First-principles data

At the GGA-PBEsol level, ordered PbGe₀.₅Si₂.₅ [No. 35] (+0.8% uniaxial strain along [001]) (remark: doubtful) shows a N(E) within ~0.2 eV of EF of 0.077 states/eV per atom.